Calculated properties

cubic Ir2BeSi (space group Fm-3m)
functional: DFT-r2SCAN
calculated energy gap: 0.0 eV

Mn4Co3 (space group I4/mmm), elements: metals
functional: DFT-r2SCAN
lowest antisite pair formation energy: -0.78 eV

Ca7MnRu16O48 (space group P-31m)
functional: DFT-r2SCAN
G: 49 GPa
tensile modulus: 128 GPa

(100)-oriented monoclinic Ag2HgGeTe2S2 surface (space group C2)
functional: RPBE
remark: relaxed again to a volume 11% larger than its try's
RPBE ΔE_ads(*H): 0.63 eV

orthorhombic Na2FeCl4 (space group Pbam), ion: Na, by: vacancy, directions: 1
functional: a search for hops corrected in HSE06 (with a learned potential, which alone relaxed some or all structures)
Na vacancy migration barrier along the lowest-energy path (HSE06): 0.19 eV

orthorhombic Fe5B2 (space group Cmmm), zinc at an interstitial site
functional: DFT-r2SCAN
remark: with one B atom pushed out of its site, with the framework broken
Zn–host binding energy for a single guest atom: -4.19 eV

(001)-oriented orthorhombic NaGaCl4 surface (space group P2_12_12_1)
functional: r2SCAN+rVV10
ionization potential: 8.1 eV

orthorhombic Mn5Co (space group Cmmm)
functional: DFT-r2SCAN
average volume per atom: 14 A^3/atom

Zr2PS (space group R3m)
functional: DFT-r2SCAN
E_form: -1.6 eV per atom

trigonal BaSr2O3 (space group P-3m1)
functional: r2SCAN+rVV10
crystallographic density D_x: 5.47 g/cm^3
decomposition energy ΔE_d (compound minus competing phases): 20 meV/atom
cohesive energy: 5.40 eV per atom

(130)-oriented orthorhombic Ta3SiC surface (space group Cmcm)
functional: DFT-r2SCAN
r2SCAN molecular adsorption energy of NH3: -1.16 eV

tetragonal Ru2Si3 (space group P-4c2)
functional: r2SCAN+rVV10
magnetic moment: 0.0 μB/atom

Heusler Co2ZrSn, elements: Co and Zr
functional: DFT-r2SCAN
lowest Co–Zr antisite pair formation energy: 3.58 eV

TiTe5 (space group Cmcm)
functional: optB86b-vdW
magnetic moment: 0.0 μB/atom

(11-2)-oriented monoclinic CaGaF5 surface (space group C2/c)
functional: DFT-r2SCAN
E_ads of CO (this calculation's functional): -0.301 eV
adsorbate bond length d(CO): 1.122 Å

tetragonal Mg4Ag5In (space group P4/mmm)
functional: DFT-r2SCAN
crystallographic density D_x: 6.77 g/cm^3
decomposition energy ΔE_d (compound minus competing phases): 18 meV/atom
cohesive energy: 2.54 eV per atom
density of states at the Fermi energy: 0.27 per eV per atom